Calculated properties

## MoNbAl6 (Cmmm)
DFT (PBEsol) results
density of states within about 0.2 eV of the Fermi level: 0.399 states/eV per atom

## Hf2ZrPd3Zn6 (Imm2)
HISS results
volume: 16 Å³ per atom

## tetragonal InGaAl2Sb4 (P-4m2, No. 115)
PET-MAD-S 1.6 (machine-learned potential) results
formation energy: -0.2 eV per atom

## rhombohedral KRhS2 (R-3m, No. 166)
DFT (PBEsol) results
remark: without LO-TO splitting
highest zone-center phonon: 329 cm⁻¹